First-principles data

Compound	Space group	System	Functional	Remark	Surface formation energy [J m-2]
(010)-oriented monoclinic Pb<sub>3</sub>Zn<sub>2</sub>S<sub>2</sub>Te<sub>3</sub> surface	Cm, #8	4.1 Å slab	r2SCAN+rVV10	doubtful: it includes the strain energy of another functional's geometry	0.31
(010)-oriented orthorhombic GeO<sub>2</sub> surface	Pna2<sub>1</sub>, #33	10.8 Å slab	HSE	-	1.56
Co2Ag3Cu	P3m1	(11-20) surface, 6.7 Å film	SevenNet-0 (machine-learned potential)	-	1.07
(110)-oriented tetragonal Sc<sub>4</sub>CoNi<sub>3</sub> surface	P4/mmm, #123	4.4 Å slab	r²SCAN	-	1.51
Pd5CuGa6	Cmmm	(010) surface, 13.0 Å film	HSE	doubtful: it includes the strain energy of another functional's geometry	0.87
Pb5SSe3Te	I4mm	(100) surface, 8.7 Å film	rMS-RPBEl	doubtful: it includes the strain energy of another functional's geometry	0.13
(11-20)-oriented trigonal Fe<sub>2</sub>Co<sub>2</sub>PtNi surface	P-3m1, #164	8.1 Å slab	PET-OMat-S (machine-learned potential)	-	2.02
CaRhSb2	P4/nmm	(100) surface, 8.6 Å film	GGA-PBEsol	-	0.73
(001)-oriented monoclinic Co<sub>2</sub>Pd<sub>3</sub>Ni<sub>4</sub> surface	C2/m, #12	5.5 Å slab	EAM (force field)	-	1.75
(010)-oriented monoclinic ordered PbS<sub>0.2</sub>Te<sub>0.8</sub> surface	C2/m, #12	9.0 Å slab	r²SCAN	-	0.26
Ir3Sn4	R-3m	(10-11) surface, 7.1 Å film	HISS	doubtful: it includes the strain energy of another functional's geometry	1.18
(100)-oriented tetragonal ZrRhCuSi<sub>2</sub> surface	I-4m2, #119	7.5 Å slab	SG4	doubtful: it includes the strain energy of another functional's geometry	2.40